First-principles data

(110) Nb₂RhAu₂ surface (Immm, No. 71), 9.3 Å slab | DFT-PBEsol | γ_surf: 1.9 J/m2